First-principles data

According to r2SCAN+rVV10, Pd adatom on a free-standing 1T-ZrS₂ monolayer with a nearest-neighbour S divacancy across the layer, one vacancy in the top and one in the bottom face (where it lands) has a Bader charge of Pd of -0.82 e, a Hirshfeld moment of Pd of 0.00 μB, a net spin moment of 0 μB and a shortest Pd-Zr distance of 2.65 Å.

According to r2SCAN+rVV10, single Pd atom on freestanding pristine monolayer 1T-PtSe₂ (where it lands) has a Bader charge of Pd of 0.13 e, a Hirshfeld moment of Pd of 0.00 μB, a net spin moment of 0 μB, a shortest Pd-Se distance of 2.53 Å and a shortest Pd-Pt distance of 2.82 Å.

According to r2SCAN, palladium on an aluminum site at an antiphase domain boundary lying on (110) in RhAl (rhodium aluminide) (Pm-3m) (with a shift of 1/2[1-11], after sliding sideways from the ideal structure) has a Bader charge of Pd (on the site nearest the fault plane) of -0.57 e, a distance from Pd to its nearest atom (on the site nearest the fault plane) of 2.592 Å, a Bader charge of Pd (far from the fault) of -0.39 e, a distance from Pd to its nearest atom (far from the fault) of 2.66 Å and a relaxation volume (far from the fault) of 2.9 Å³.

At the r2SCAN (VASP) level, Pd interstitial at the (111) coherent twin boundary in Si (elemental silicon) (Fd-3m) (charge 0) shows a Bader charge of Pd (on the lowest site in the fault) of -0.6 e, a shortest Pd-Si distance (on the lowest site in the fault) of 2.368 Å, a Bader charge of Pd (far from the fault) of -0.4 e, a shortest Pd-Si distance (far from the fault) of 2.458 Å and a relaxation volume (far from the fault) of 7.8 Å³.

According to r2SCAN+rVV10, single Pd atom on free-standing graphene with a six-atom vacancy (one ring removed) whose 6 edge atoms are each terminated by one H (where it lands) has a Bader charge of Pd of 0.18 e, a Hirshfeld moment of Pd of 0.00 μB, a net spin moment of 0 μB and a shortest Pd-C distance of 2.12 Å.

At the r2SCAN+rVV10 level, a single Pd adatom on free-standing monolayer h-BN with one B monovacancy under 4% biaxial tensile strain (where it lands) shows a Bader charge of Pd of 0.82 e, a Hirshfeld moment of Pd of 0.50 μB, a net spin moment of 1 μB and a shortest Pd-N distance of 1.91 Å.

According to r2SCAN, an extra Pd atom in amorphous Ta2N (relaxed from the largest voids, mean over sites) (remark: a learned potential made the glass) has a Bader charge of Pd (at rest) of -1.11 e, a Bader volume of Pd (at rest) of 18.8 Å³, a magnetic moment of Pd (at rest) of 0.0 μB and a distance from Pd to its nearest atom (at rest) of 2.54 Å.

At the r2SCAN level, an Pd atom dissolved interstitially in amorphous WN (relaxed from the largest voids, mean over sites) (remark: a learned potential made the glass) shows a Bader charge of Pd (at rest) of -0.06 e, a Bader volume of Pd (at rest) of 15.6 Å³, a magnetic moment of Pd (at rest) of 0.0 μB and a distance from Pd to its nearest atom (at rest) of 2.17 Å.

According to r2SCAN, Pd on Ti's site in TiN (Fm-3m) has a Bader charge of Pd of 0.28 e, a magnetic moment of Pd of 0.0 μB, a relaxation volume of 5.1 Å³ and a shortest Pd-N distance of 2.00 Å.

At the r2SCAN level, Pd on Al's site in α-Al2O3 (R-3c) (charge -3, atom: Pd with 3 O at 2.10 Å, part of the defect) shows a Bader charge of Pd (ground state) of -0.06 e.

At the r2SCAN level, Pd on Al's site in CuAl2 (I4/mcm) shows a Bader charge of Pd of -1.16 e, a magnetic moment of Pd of 0.0 μB, a relaxation volume of -2.3 Å³, a shortest Pd-Al distance of 2.52 Å and a shortest Pd-Cu distance of 2.70 Å.

According to rev-vdW-DF2, single Pd atom on freestanding monolayer 1H-TaS₂ with an O_S substitutional defect in the upper face (where it lands from above) has a Bader charge of Pd of 0.24 e, a Hirshfeld moment of Pd of 0.00 μB, a net spin moment of 0 μB, a shortest Pd-S distance of 2.32 Å and a shortest Pd-Ta distance of 2.83 Å.

At the r2SCAN level, a Pd dopant on a Sc site in Al₃Sc (scandium trialuminide) (Pm-3m) shows a Bader charge of Pd of -2.25 e, a magnetic moment of Pd of 0.0 μB, a relaxation volume of -1.3 Å³ and a shortest Pd-Al distance of 2.51 Å.

At the r2SCAN level, a Pd dopant on a Hf site in monoclinic hafnium(IV) oxide (charge 0, atom: Pd with 6 O at 1.96 to 2.16 Å, part of the defect) shows a Bader charge of Pd (ground state) of 1.45 e.

According to r2SCAN+rVV10, one Pd atom on free-standing monolayer 1T-HfS2 with one S vacancy in the upper face (where it lands from above) has a Bader charge of Pd of -0.79 e, a Hirshfeld moment of Pd of 0.00 μB, a net spin moment of 0 μB and a shortest Pd-Hf distance of 2.65 Å.

According to r2SCAN (VASP), Pd interstitial at the (111) coherent twin boundary in Ge (germanium) (Fd-3m) (charge 0) has a Bader charge of Pd (on the lowest site in the fault) of -0.3 e, a shortest Pd-Ge distance (on the lowest site in the fault) of 2.472 Å, a Bader charge of Pd (far from the fault) of -0.3 e, a shortest Pd-Ge distance (far from the fault) of 2.471 Å and a relaxation volume (far from the fault) of 15.2 Å³.

According to r2SCAN, substitutional Pd on the Al site at the [001](110) unstable stacking fault in RuAl (ruthenium monoaluminide) (Pm-3m) (remark: this method probably overstates the magnetism) has a Bader charge of Pd (on the site nearest the fault plane) of -0.32 e, a distance from Pd to its nearest atom (on the site nearest the fault plane) of 2.483 Å, a Bader charge of Pd (far from the fault) of -0.31 e and a distance from Pd to its nearest atom (far from the fault) of 2.605 Å.

According to r2SCAN, substitutional Pd solute on the Ru site at the (0001) deformation fault (I2) in Ru (elemental ruthenium) (P6₃/mmc) has a Bader charge of Pd (on the site nearest the fault plane) of -0.28 e, a distance from Pd to its nearest atom (on the site nearest the fault plane) of 2.687 Å, a Bader charge of Pd (far from the fault) of -0.28 e, a distance from Pd to its nearest atom (far from the fault) of 2.673 Å and a relaxation volume (far from the fault) of 1.2 Å³.

According to r2SCAN+rVV10, a single Pd adatom on free-standing pristine monolayer 1H-MoS₂ under 2% biaxial tensile strain (where it lands) has a Bader charge of Pd of 0.22 e, a Hirshfeld moment of Pd of 0.00 μB, a net spin moment of 0 μB, a shortest Pd-S distance of 2.33 Å and a shortest Pd-Mo distance of 2.75 Å.

At the r2SCAN on r2SCAN+rVV10 geometries level, a Pd atom (bonded to 4 O) of gaseous bis(acetylacetonato)palladium (Pd(acac)2) (isolated molecule) shows a Bader charge of Pd (ground state) of 0.93 e and a Bader charge of Pd (with the core hole, counting its charge) of 1.09 e.

At the r2SCAN level, a Pd dopant on a Zr site in monoclinic zirconium(IV) oxide (charge 0, atom: Pd with 6 O at 1.96 to 2.15 Å, part of the defect) shows a Bader charge of Pd (ground state) of 1.45 e.

At the r2SCAN level, a Pd dopant on a Ni site in NiAl (nickel monoaluminide) (Pm-3m) shows a Bader charge of Pd of -2.33 e, a magnetic moment of Pd of 0.0 μB, a relaxation volume of 5.4 Å³, a shortest Pd-Al distance of 2.54 Å and a shortest Pd-Ni distance of 2.87 Å.

At the r2SCAN on r2SCAN+rVV10 geometries level, a surface Pd atom (bonded to 9 Pd, and to O of the adsorbate; 0.1 Å above the adsorbate-free surface's top heavy atom) beside the adsorbed product of the step MoO2Cl2 → MoO2Cl* + Cl* on uncovered (111) face of palladium (coverage 0.95 per nm²) (remark: the product may have lower forms) shows a Bader charge of Pd (ground state) of 0.08 e and a Bader charge of Pd (with the core hole, counting its charge) of 0.24 e.